Computed values

ordered YSn0.5Ge0.5 in C2/m, no. 12, superlattice with a 2 + 2 repeat
functional: r²SCAN
crystal density: 6.101 g/cm³
⟨d_NN⟩: 2.900 Å
cell parameter a: 11.10 Å
cell length b: 4.381 Å
cell parameter along the c axis: 8.267 Å
conventional unit-cell parameter β: 90.39 °

PdPtTe2 in P-3m1, no. 164, superlattice with a 1 + 1 repeat
functional: GGA-PBEsol
formation enthalpy: -0.31 eV per atom

S4VZn2 in I-4, no. 82
functional: SevenNet-l3i5 (machine-learned potential)
formation enthalpy: -0.70 eV per atom

AlGaLa2Mg2Y2 in Pma2, no. 28, superlattice with a 2 + 2 repeat
functional: PET-OMat-S (machine-learned potential)
Voigt–Reuss–Hill shear modulus: 21.69 GPa
Young's modulus (Voigt–Reuss–Hill average): 55.56 GPa
Poisson's ratio ν_H in the Hill approximation: 0.281
longitudinal wave velocity of the polycrystalline aggregate: 3.936 km s⁻¹
transverse sound velocity v_t of the polycrystalline aggregate: 2.173 km s⁻¹
elastic-constant Debye temperature T_D: 239.8 K

Mg2O6TiZr in R3, no. 146, superlattice with a 1 + 1 repeat
functional: GGA-PBEsol
remark: doubtful
harmonic average of the effective mass of holes over crystal directions: 2.836 m_e

Cu2Ta5V5 in Pmma, no. 51, superlattice with a 2 + 2 repeat
functional: r²SCAN
average volume per atom: 15.1 Å3/atom

CoFeGe2Mn4 in P-4m2, no. 115, superlattice with a 1 + 1 repeat
functional: MACE-MPA-0 (machine-learned potential)
average volume per atom: 11.9 Å3/atom

MnCuCo4Sn2 in P4/mmm, 2 + 2 superlattice
functional: HSE
remark: doubtful: it relaxed to a cell whose proportions differ from the given one's by over 8%
magnetic moment: 1.34 μB/atom

ZrCuGa in P63/mmc
functional: r2SCAN+SOC
formation enthalpy: -0.49 eV per atom

Al2Co2Sc in I4/mmm, no. 139
functional: PET-OMat-S (machine-learned potential)
second-order elastic constant C44: 24.16 GPa
highest Γ-point phonon frequency of the simulation cell: 410.1 cm-1
Poisson's ratio ν_H in the Hill approximation: 0.365
longitudinal wave velocity of the polycrystalline aggregate: 5.779 km s⁻¹
transverse sound velocity v_t of the polycrystalline aggregate: 2.667 km s⁻¹
elastic-constant Debye temperature T_D: 359.5 K

AlK2RhS3Se in Cm, no. 8, superlattice with a 2 + 2 repeat
functional: GGA-PBEsol
electron effective mass: 1.12 m_e

alpha-FeSi2
functional: r²SCAN
density of states within about 0.4 eV of the Fermi energy: 0.384 states/eV per atom